## tetragonal CeNH in P4/nmm, #129
r2SCAN meta-GGA results
crystal density: 5.99 g/cm3
E_hull (compound itself excluded from the hull): 33 meV atom⁻¹
cohesive energy per atom: 4.86 eV/atom